Computed values

We ran HSE06 (partly with r2SCAN force constants) + T-matrix and Boltzmann transport on a Mn_Zn center in B4 zinc monoxide (charge state +1, 4 unpaired electrons, free-carrier scattering neglected, defect concentration 1 × 10²⁰ cm⁻³, directionally averaged) (remark: the same calculation in r2SCAN missed its lab check on dopants that give free carriers; the defect's scattering is probably a little low; leaves out scattering by the defect's spin or reorientation; from a small supercell, whose images affect the defect strongly) and found that its lattice thermal conductivity at 300 K (with only the defect's force-constant change) is 37.9 W/(m K).

We ran r2SCAN meta-GGA on migration of the S interstitial in 3C-carborundum (#216) (path: the lowest for long-range travel, charge +2) (remark: not checked against measurements) and found that its migration barrier is 2.48 eV, its migration volume (positive if pressure raises the barrier) is -2.8 Å³, its slope of the migration barrier with tensile biaxial strain in the (001) plane (minimum over orientations) is -76 meV/%, its slope of the migration barrier with tensile biaxial strain in the (001) plane (maximum over orientations) is 164 meV/%, its slope of the migration barrier with tensile strain under uniaxial stress along [110] (minimum over orientations) is -104 meV/% and its slope of the migration barrier with tensile strain under uniaxial stress along [110] (maximum over orientations) is 101 meV/%.

We ran RPBE on rescaled r2SCAN geometries on N trapped at a vacancy in Au (Fm-3m) (N next to 3 Au) (remark: not checked against measurements) and found that its binding energy of interstitial N to the vacancy (positive if they attract, without zero-point energy) is 0.08 eV and its binding energy of interstitial N to the vacancy (positive if they attract, with zero-point energy from r2SCAN) is 0.10 eV.

We ran r2SCAN+rVV10//rev-vdW-DF2 on AlH3(N(CH3)3) adsorbed on Al-terminated θ-CuAl2(001) precovered with 0.5 iPr-amd per nm² (1.83 nm² cell, iPr-amd: N,N'-diisopropylacetamidinate) (remark: the same calculation in rev-vdW-DF2 missed its lab check on clean surfaces) and found that its adsorption energy (negative if bound) is -1.86 eV.

When the band of the symmetric Mo-O stretch of O bonded to Mo and two Ti (mixed with the Mo-O stretch of O bonded to Mo and Ti; one mode per cell) at the reacting site after the step MoO2Cl2 → MoO2Cl* + Cl* on bare TiO2(110) in the rutile structure (simulation cell of 1.1 nm²) is calculated with r2SCAN+rVV10 (remark: not checked against measurements; the product may have lower forms; less sure, as it couples to atoms that were held), the infrared intensity (per cell, field normal to the surface) is 39 km/mol.

We ran DFT (PBEsol) on IrAl(110)/WC-type TaN(0001) CSL heterointerface (Ta-terminated TaN) with interstitial B (A = 1.14 nm² per solute, coincidence lattice of 9:16 surface meshes, azimuthal rotation 5.9°, TaN strained by -0.4% and -4.2%) (remark: the same calculation in r2SCAN missed its lab check; an idealized interface, with no sites tried inside the TaN; the conductor would break within itself first) and found that its Rice-Wang change in the work of separation per solute atom (negative if embrittling) (solute on the TaN fracture surface) is 0.54 eV.

We ran r2SCAN+rVV10 on the reaction Si-CH3 + HBr → Si-Br + CH4 of one molecule with one Si-CH3 bond in porous low-k organosilicate glass (SiCOH) with two methyl groups per three Si atoms (simulated as Si27C18O45H54) (TS structure, single representative site, starting from Si-C length 1.84 Å, attacked Si coordination 3 O + 1 C, leaving C coordination 3 H + 1 Si, angles at C of 110, 111 and 112 deg to the bond) (remark: the glass is a bond-switching model) and found that its Bader charge of the attacked Si is 3.14 e, its Bader charge of the leaving C is -0.25 e, its Bader charge of the molecule's Br is -0.69 e and its Bader charge of the transferred H is -0.09 e.

When atomic C adsorbed on Al/Co-terminated CoAl(110) precovered with 6.6 O per nm² (0.91 nm² cell) is calculated with rev-vdW-DF2 (remark: this method missed its lab check on clean surfaces), the formation energy (against CH4(g) and H2(g)) is 1.41 eV and the change in adsorption energy from the clean surface (positive if weaker) is -0.07 eV.